Simulation summary

crystal, symmetry, case, functional, remark, result
(10-10)-oriented OZr3 surface, "R-3c, no. 167", 6.5 Å thick layer, r2SCAN, -, density of states N(E) averaged over approximately E_F ± 0.2 eV 0.658 states/eV per atom
Y2FeCo3, P63/mmc, "(10-10) surface, 4.4 Å film", HSE06, "doubtful: the cells may be in different spin or electronic states, so their differences needn't come from the stated change", density of states N(E) averaged over approximately E_F ± 0.2 eV 0.200 states/eV per atom; DOS spin polarization near E_F 50.36 %; largest atomic spin magnetic moment 3.084 Bohr magnetons
Al4NiSi2Y2, "I4/mmm, no. 139", -, vdW-DF2, doubtful, density of states N(E) averaged over approximately E_F ± 0.2 eV 0.366 states/eV per atom
(11-20)-oriented C2N2NbTa3 surface, "P-6m2, no. 187", 4.5 Å thick layer, PBEsol, -, density of states N(E) averaged over approximately E_F ± 0.2 eV 0.763 states/eV per atom
Ir2Co, C2/m, "(100) surface, 4.7 Å film", r2SCAN, -, density of states N(E) averaged over approximately E_F ± 0.2 eV 0.965 states/eV per atom; DOS spin polarization near E_F -20.74 %; largest atomic spin magnetic moment 2.043 Bohr magnetons
AlNbRh2, -, "(110) thin film, thickness ≈ 8 Å, Ga substituted for the outermost Al", PBEsol, -, density of states N(E) averaged over approximately E_F ± 0.2 eV 0.870 states/eV per atom
(110)-oriented MnMoNbTa surface, "P4mm, no. 99", 8.8 Å thick layer, HSE06, "doubtful: the cells may be in different spin or electronic states, so their differences needn't come from the stated change", density of states N(E) averaged over approximately E_F ± 0.2 eV 0.585 states/eV per atom
(100)-oriented CoFe3 surface, "P4/nmm, no. 129", 7.0 Å thick layer, r2SCAN, -, density of states N(E) averaged over approximately E_F ± 0.2 eV 0.619 states/eV per atom; DOS spin polarization near E_F -49.90 %; largest atomic spin magnetic moment 3.240 Bohr magnetons
NbRh5, Cmmm, "(100) surface, 7.7 Å film", r2SCAN, -, density of states N(E) averaged over approximately E_F ± 0.2 eV 1.271 states/eV per atom
TmNi2P2, I4/mmm, -, PBEsol, -, density of states N(E) averaged over approximately E_F ± 0.2 eV 2.056 states/eV per atom; DOS spin polarization near E_F -81.32 %; largest atomic spin magnetic moment 1.336 Bohr magnetons
L12 Pt3In, Pm-3m, "(111) surface, 6.9 Å film", PBEsol+SOC, -, density of states N(E) averaged over approximately E_F ± 0.2 eV 0.873 states/eV per atom
Rh2SnY3, "P4/mmm, no. 123", -, r2SCAN, -, density of states N(E) averaged over approximately E_F ± 0.2 eV 0.460 states/eV per atom
(110)-oriented MoNbTiZn surface, "P4mm, no. 99", 6.9 Å thick layer, r2SCAN, -, density of states N(E) averaged over approximately E_F ± 0.2 eV 0.937 states/eV per atom
ordered PdIn0.5Ga0.5, "P6_3/mmc, no. 194", -, r2SCAN, -, density of states N(E) averaged over approximately E_F ± 0.2 eV 0.262 states/eV per atom
SnAu, Pm-3m, -, PBEsol+D3(BJ), -, density of states N(E) averaged over approximately E_F ± 0.2 eV 0.415 states/eV per atom; average Fermi velocity 12.97 10⁵ m/s
MoS3SeV, "Cm, no. 8", "ultrathin sheet, thickness 1 layer", r2SCAN+D3(BJ), -, density of states N(E) averaged over approximately E_F ± 0.2 eV 0.539 states/eV per atom
(10-10)-oriented MgYZn surface, "P-62m, no. 189", 12.9 Å thick layer, vdW-DF3-opt2, -, density of states N(E) averaged over approximately E_F ± 0.2 eV 0.984 states/eV per atom
(010)-oriented B2CY surface, "Pbam, no. 55", 6.8 Å thick layer, r2SCAN, -, density of states N(E) averaged over approximately E_F ± 0.2 eV 0.331 states/eV per atom
(100)-oriented BaPdSi3 surface, "I4mm, no. 107", 4.4 Å thick layer, LDA, -, density of states N(E) averaged over approximately E_F ± 0.2 eV 0.556 states/eV per atom
(010)-oriented Mg2Pd3Pt surface, "Cmmm, no. 65", 6.1 Å thick layer, r2SCAN+SOC, -, density of states N(E) averaged over approximately E_F ± 0.2 eV 0.735 states/eV per atom
Pd5Se, C2/m, "(010) surface, 8.7 Å film", HSE06, -, density of states N(E) averaged over approximately E_F ± 0.2 eV 0.538 states/eV per atom
(110)-oriented AgInPtSc surface, "F-43m, no. 216", 9.3 Å thick layer, PBEsol, doubtful, density of states N(E) averaged over approximately E_F ± 0.2 eV 0.554 states/eV per atom
MoNb2, "I4/mmm, no. 139", -, SG4, -, density of states N(E) averaged over approximately E_F ± 0.2 eV 0.897 states/eV per atom; average Fermi velocity 5.437 10⁵ m/s
(10-11)-oriented AlB2-type B2Y surface, "P6/mmm, no. 191", 15.9 Å thick layer, HSE06, -, density of states N(E) averaged over approximately E_F ± 0.2 eV 0.224 states/eV per atom